DFT results

calcium nickel nitride (CaNiN) (space group P4_2/mmc, no. 131) was studied in TASK (remark: not checked against measurements), where its combined area of the spin-up and spin-down Fermi surfaces equals 22.1 Å⁻², its average carrier speed at the Fermi level equals 5.04 ×10⁵ m/s and its N(EF) equals 0.400 states/(eV atom).
Within r²SCAN+rVV10, an isolated slab with 8 metal-atom layers built from bulk ferroelectric Pca21 HfO2 in the (101) orientation (clean slab at -1.5% equibiaxial strain, polar axis along [001], surfaces named for the initial (as-cut) polarization direction) (remark: this method missed its lab check; the film left that phase as it relaxed, and what it became depends on the search) is found to have a Δd_1,2/d_bulk (cation layers counted from the positive-polarization face) of -9.2 %, a Δd_2,3/d_bulk (cation layers counted from the positive-polarization face) of 8.1 %, a Δd_3,4/d_bulk (cation layers counted from the positive-polarization face) of 8.6 %, a Δd_4,5/d_bulk (cation layers counted from the positive-polarization face) of 5.2 %, a Δd_5,6/d_bulk (cation layers counted from the positive-polarization face) of 8.6 % and a Δd_6,7/d_bulk (cation layers counted from the positive-polarization face) of 8.1 %.
electron-impact cracking of RuO3F gas to RuO3⁺ + F + 2e⁻ was studied in B2GP-PLYP-D3(BJ)//ωB97X-D3(BJ) (remark: not checked against measurements; the double hybrid and the other functionals disagree; spin-contaminated), where its thermochemical threshold Eth(0 K) equals 15.32 eV.
Within harmonic transition-state theory on rev-vdW-DF2, bond scission in adsorbed SiClOC(CH3)(CHC(CH3)(O)) yielding the adsorbates SiOC(CH3)(CHC(CH3)(O)) and Cl on the Si-terminated (011) facet of IrSi (cell edges b < a < c) (remark: this method missed its lab check on barriers) is found to have a log10 kf(200 °C) in s⁻¹ of 8.2, a log10 kf(300 °C) in s⁻¹ of 9.0, a log10 kf(400 °C) in s⁻¹ of 9.5 and a log10 of the site-normalized backward rate constant in s⁻¹ at unit coverages, 300 °C of 12.0.
Within PBEsol on rescaled r²SCAN geometries, hydrogen trapped by the silicon vacancy in ruthenium monosilicide (RuSi) (space group Pm-3m, no. 221) (H with 2 Ru and 2 Si neighbors, including Si vacancy formation, chemical potentials from gaseous H2 for H and the pure element for Si) (remark: not checked against measurements) is found to have a solution energy without ZPE correction of 1.25 eV and a heat of solution with the ZPE correction calculated in r2SCAN of 1.30 eV.
Within r²SCAN, an O atom (bonded to 2 In, 1 Ga and 1 Zn; 3.99 Å from the defect) at an O vacancy (charge +2; the missing O was bonded to 1 In, 1 Ga and 2 Zn; nearest metals Zn at 2.4 Å, In at 2.4 Å, Zn at 2.6 Å, Ga at 2.8 Å and Ga at 3.6 Å) in amorphous In-Ga-Zn oxide (In:Ga:Zn = 1:1:2) (remark: such values missed their lab check; a learned potential made the glass; includes a lasting rearrangement of the glass) is found to have a ¹⁷O C_Q of 2.63 MHz and an electric-field-gradient (EFG) asymmetry η of 0.72.
the gas-phase reaction SnMe2Cl2 → SnMeCl2 + Me was studied in a collision-limit estimate on ωB97M(2)//PBE0-D3(BJ) (remark: not checked against measurements), where its upper bound on log10(k∞/s⁻¹) at 200 °C equals -13.8, its upper bound on log10(k∞/s⁻¹) at 300 °C equals -8.1 and its upper bound on log10(k∞/s⁻¹) at 400 °C equals -4.2.
R3m InGaZnO4 with 25% of the Ga atoms replaced by W (3.1×10²¹ cm⁻³) (Ga and Zn on separate crystal planes, periodically arranged neutral dopants, cell fixed to the undoped r2SCAN one, site point group m, spin-orbit interaction omitted) was studied in HSE06 on r²SCAN geometries (remark: this method missed its lab check; another form is close in energy, and other methods may prefer it; dopant states pin the Fermi level, so the carrier count is an estimate), where its computed doped-minus-undoped band gap difference using the host-like band edges equals -0.173 eV.
the gas-phase dissociation Mo(NtBu)2Cl → Mo(NtBu)2 + Cl was studied in r²SCAN-D4//ωB97X-D3(BJ) (remark: not checked against measurements; a ground state's spin is unsure), where its BDE at 0 K equals 4.82 eV.
CoCp2 adsorbed on β-Si3N4(0001) with 6.0 F and 6.0 NH per nm² (coverage 0.67 × 10¹⁴ cm⁻², molecular state) was studied in r²SCAN+rVV10, where its deformation energy of the substrate equals 0.01 eV, its distortion energy of the adsorbate, E_dist,ads equals 0.02 eV, its interaction energy between the deformed adsorbate and the deformed surface equals -0.56 eV and its non-local van der Waals contribution to the adsorption energy equals -0.43 eV.
Lu2Au2In (space group P4/mbm, no. 127) (structure optimized with r2SCAN) was studied in LAK + Boltzmann transport with a constant mean free path (remark: not checked against measurements), where its transverse orbital magnetoresistance ratio averaged over three axes for field times mean free path of 100 T nm equals 3.2 %, its transverse orbital magnetoresistance ratio averaged over three axes for field times mean free path of 1000 T nm equals 64 %, its longitudinal Lorentz-force magnetoresistance Δρ/ρ0 (three-axis mean, B × mean free path = 100 T nm) equals 2.2 % and its longitudinal Lorentz-force magnetoresistance Δρ/ρ0 (three-axis mean, B × mean free path = 1000 T nm) equals 28 %.
Within r²SCAN with half a core hole, an O atom (neighbours Zn at 1.92 Å (which has 4 O), In at 2.15 Å (5 O), In at 2.25 Å (6 O), In at 2.33 Å (6 O)) in amorphous In-Ga-Zn-O (In:Ga:Zn = 5:1:6) (defect-free, melt-quenched sample 4, broadened by 1 eV, energy scale aligned to the experimental peak of ZnO) (remark: not checked against measurements; a learned potential made the glass) is found to have a peak absorption cross section at the oxygen K edge (1st peak out of 3) of 1.17 Mb, an oxygen K-edge photoabsorption cross section at peak 2 of 3 of 1.07 Mb and an O K-edge XANES intensity at the top of peak 3 of 3 (as a cross section) of 0.42 Mb.
Within RPBE, an ordered alloy with Ga on 1 of 4 In sites in InP (space group F-43m) (neutral In3GaP4 cell of symmetry P-43m, in tension along [111], other stresses relaxed) is found to have a Cauchy stress at 1% tensile strain of 1.04 GPa, a Cauchy stress at 2.5% tensile strain of 2.56 GPa, a Cauchy stress at 5% tensile strain of 4.90 GPa, a Cauchy stress at 7.5% tensile strain of 6.92 GPa, a Cauchy stress at 10% tensile strain of 8.48 GPa and a Cauchy stress at 12.5% tensile strain of 9.18 GPa.
The reaction C4H9S* → C4H8 + SH* at a full inhibitor layer of butanethiol (bound by BuSH → C4H9S* + ½ H2; 5.6 per nm²) on clean (100)-oriented TiN surface (A = 1.78 nm² per cell) was studied in transition-state theory on r²SCAN+rVV10 (remark: this method missed its lab check on layers' densities and losses; the loss may only thin the layer; with estimated vibrations), where its log10 of the site-normalised net rate (s⁻¹) at 150 °C, parallel reactions not considered equals -17.5, its log10 of the site-normalised net rate (s⁻¹) at 250 °C, parallel reactions not considered equals -11.6, its log10 of the site-normalised net rate (s⁻¹) at 350 °C, parallel reactions not considered equals -7.5 and its log10 of the site-normalised net rate (s⁻¹) at 450 °C, parallel reactions not considered equals -4.6.
Within r²SCAN+rVV10, a free-standing (-201) film of 6 cation layers cut from β (C2/m) Ga2O3 (indexed on a 12.2 × 3.0 × 5.8 Å cell, 2×1 cell, with 2 H2O taken up on each face per 45 Å² cell) (remark: not checked against measurements) is found to have a vertical distance from cation layer 1 to cation layer 2, counted from the surface and averaged over the upper and lower faces of 1.893 Å, a vertical distance from cation layer 2 to cation layer 3, counted from the surface and averaged over the upper and lower faces of 2.841 Å and a vertical distance from cation layer 3 to cation layer 4, counted from the surface and averaged over the upper and lower faces of 1.845 Å.
Within HISS, the N_O defect in a-In-Ga-Zn-O with a cation ratio of In:Ga:Zn = 10:1:1 (on the site of a host O formerly bound to In (2.11 Å), In (2.18 Å), In (2.20 Å) and In (2.44 Å)) (remark: a learned potential made the glass; not checked against measurements, and a related check on crystals missed; one site in one model) is found to have a (+1/-1) charge transition level below the CBM of 0.50 eV and a (+1/-1) charge transition level above the VBM of 2.35 eV.
An O atom (bonded to 4 Zn; 3.09 Å from the defect) at an O vacancy holding two H (charge +2; as one H on metal and a hydroxyl; the missing O was bonded to 1 In and 3 Zn; nearest metals In at 2.0 Å, Zn at 2.1 Å, Zn at 2.3 Å, Zn at 2.8 Å and Zn at 3.1 Å) in amorphous In-Ga-Zn oxide (In:Ga:Zn = 3:1:1) was studied in r²SCAN (remark: such values missed their lab check; a learned potential made the glass; the sign means little, as η is near 1), where its ¹⁷O C_Q equals -0.72 MHz and its electric-field-gradient (EFG) asymmetry η equals 0.92.
the gas-phase dissociation SnCl2(SMe2)⁺ → SnCl(SMe2) + Cl⁺ was studied in ωB97M-V//ωB97X-D3(BJ) (remark: not checked against measurements), where its dissociation energy D_0 equals 8.56 eV.
molecular O2 at an interstitial site in a-In-Ga-O (In:Ga atomic ratio 1:2) (charge q = 0, triplet-state O2, no bonds from either O to metal cations) was studied in r²SCAN (remark: a learned potential made the glass), where its O–O bond length equals 1.213 Å, its ω_max of the defect (harmonic, host fixed) equals 1532 cm^-1 and its mean Bader atomic charge QB of the specified O atoms equals -0.07 e.
Within r²SCAN+rVV10, polar o-ZrO2 with 6.25% of the cations replaced by Ge ((111) epitaxial film, biaxial strain of -1%, alloy modelled by one Zr30Ge2O64 SQS, spatially uniform switching by oxygen transit through the metal planes, via Pbcm) is found to have a transition-state volume per cation of 32.70 Å3 and a computed energy band gap (at the transition state) of 4.06 eV.
Rh on the In site in bixbyite indium sesquioxide (space group Ia-3, no. 206) (at the 8a Wyckoff position with 6 O nearest neighbours, average distance 2.18 Å) was studied in DD-RSH-CAM (remark: the carriers may be the host's own; a charge may not be stable; a further charge may be stable), where its highest stable charge state equals 4 e.
the gas-phase reaction AsH2(OtBu) → AsH2(OH) + Me2C=CH2 was studied in PBE0-D3(BJ) (remark: not checked against measurements), where its one-step enthalpy of the transition state relative to the reactants at 298 K equals 220.5 kJ/mol and its activation entropy ΔS‡ at T = 298 K and p = 1 bar for a single step equals 18 J/(mol K).
Within r²SCAN+rVV10, Y-doped anatase TiO2 with 1 Y on the Ti sublattice and 1 H at interstitial sites per 8 f.u. (most stable configuration found, fully relaxed cell, P1 symmetry) (remark: not checked against measurements) is found to have an average Ti bond length of 1.940 Å, a shortest bond distance involving titanium of 1.843 Å, an ECN of Ti of 5.7, a Δr_max(Ti) from the ideal site of 0.27 Å, an average Y bond length of 2.216 Å and a shortest bond distance involving yttrium of 2.126 Å.
Within RPBE, Cu2 cluster adsorbed on the bare theta-TaN(0001) surface with Ta termination (lowest-energy structure found, unreacted with the surface) (remark: the same calculation in r2SCAN+rVV10 missed its lab check) is found to have a binding energy per atom relative to isolated adatoms (positive = bound) of 0.03 eV, a reaction energy for cluster(N) → cluster(N−1) + isolated adatom, all adsorbed of 0.06 eV, a per-atom energy with the bulk metal as zero of -0.29 eV and a per-atom atomization energy of the supported cluster, to free atoms and the bare surface of 3.33 eV.
Within RPBE, Mo at the coincidence-lattice interface of Ru(0001) on Ti(0001) (one solute atom per 1.01 nm², with Ti strained 2.2% and 2.2% to fit a 16:13 surface-cell match at 13.9° rotation) (remark: not checked against measurements; an idealized interface, with no sites tried inside the Ti) is found to have an impurity segregation energy from substitutional solution in bulk ruthenium, energetically most favourable site (negative if bound) of -0.10 eV.
An O atom (bonded to 2 Ga and 1 Zn; 3.11 Å from the defect) at interstitial H (charge -1; as a hydroxyl; nearest metals Zn at 2.4 Å, Ga at 2.6 Å, In at 2.6 Å, In at 2.7 Å and Ga at 2.9 Å) in amorphous InGaZnO4 of low density (5.24 g/cm³) was studied in LAK on r²SCAN geometries (remark: such values missed their lab check; a learned potential made the glass; metals trap two of the electrons, and in HSE06 such forms are almost never as stable as charge +1), where its ¹⁷O C_Q equals 4.27 MHz.
The etch step (*Si)3Si• + Br2(g) → (*Si)3SiBr + Br(g) (the dangling bond taking Br from Br2) on Si(111), with one F on each top Si atom (1.15 nm² cell) was studied in r²SCAN+rVV10 (remark: this method missed its lab check on barriers; no saddle was found; semilocal DFT tends to lower or remove radicals' barriers; the barrier from the intact adsorbed state is unknown), where its activation energy from the initial state equals 0.00 eV and its overall activation barrier including product desorption (maximum energy increase from any state to a subsequent one) equals 0.25 eV.
an isolated Ru adatom on Ru(0001) with 0.25 ML of Mg substituted into the surface layer was studied in r²SCAN+rVV10 (remark: this method missed its lab check on metal adatoms; the slab's magnetism may be an artefact; the added element's arrangement is assumed), where its E_ads (vs. isolated atom, negative = bound) equals -5.801 eV.
Within PBEsol (partly with r²SCAN force constants) + T-matrix and Boltzmann transport, Cl on the N site in hexagonal gallium(III) nitride (defects of charge +2 at 1 × 10²⁰ cm⁻³, no scattering by free electrons or holes) (remark: the same calculation in r2SCAN missed its lab check on dopants that give free carriers; the defect's scattering is probably a little low) is found to have an average inverse phonon lifetime due to defects at 1 THz of 0.069 ns⁻¹, an average inverse phonon lifetime due to defects at 1.5 THz of 0.41 ns⁻¹, an average inverse phonon lifetime due to defects at 2 THz of 1.8 ns⁻¹, an average inverse phonon lifetime due to defects at 3 THz of 64 ns⁻¹, an average inverse phonon lifetime due to defects at 4 THz of 85 ns⁻¹ and an average inverse phonon lifetime due to defects at 6 THz of 67 ns⁻¹.
Within B2GP-PLYP-D3(BJ)//ωB97X-D3(BJ), gaseous BH(NHMe)2 (name: bis(methylamino)borane) (remark: not checked against measurements) is found to have a first adiabatic ionization energy of 8.21 eV.
the gas-phase dissociative ionization e⁻ + InCl3(thf) → InCl3 + THF⁺ + 2 e⁻ (thf: tetrahydrofuran) was studied in PBE0-D3(BJ)//ωB97X-D3(BJ) (remark: not checked against measurements), where its thermochemical threshold Eth(0 K) equals 10.16 eV.
Within transition-state theory on HSE06-D3(BJ)//r²SCAN+rVV10, the reaction O-H* + MoCl5 → O-MoCl4* + HCl at a full inhibitor layer of bis(dimethylamino)dimethylsilane (bound by SiMe2(NMe2)2 + H* → SiC4H12N* + C2H7N; 0.7 per nm²) on methylated amorphous SiO2 (a model of SiOCH), with 2.8 Si-CH3 and 1.4 OH per nm² (1.45 nm² cell, gas at 10 Pa) (remark: not checked against measurements; its electronic state is in doubt; one patch of a glass that a learned potential made; the slab may have a lower form; with estimated vibrations) is found to have a log10 of the rate constant of the reverse reaction in s⁻¹ at 400 °C of 3.6 and a decadic logarithm of the reaction probability per incident molecule at 400 °C of -17.2.